Computed values

Ca2AuZn2P3 (P63/mmc); r2SCAN meta-GGA; interband ε2 at 0.5 eV: 4.7; interband ε2 at 0.75 eV: 1.8; interband ε2 at 1 eV: 2.2; interband ε2 at 1.25 eV: 2.2; interband ε2 at 1.5 eV: 2.0; interband ε2 at 2 eV: 2.3
NaLaS₂ (sodium lanthanum sulfide) (R3̄m); r2SCAN+rVV10; energy spacing of the two uppermost valence bands: 0.02 eV
intermetallic UTcNi₂ (P4/mmm); r2SCAN meta-GGA; mean atomic volume: 14 Å³ per atom
La3Cu4In7 (C2/m); r2SCAN meta-GGA; n(La 5d) per atom summed over filled states: 2.2; centre of gravity of the occupied La 5d states with respect to the Fermi energy: -2.09 eV; n(La 4f) per atom summed over filled states: 0.1; centre of gravity of the occupied La 4f states with respect to the Fermi energy: -1.50 eV; n(Cu 3d) per atom summed over filled states: 9.7; centre of gravity of the occupied Cu 3d states with respect to the Fermi energy: -3.06 eV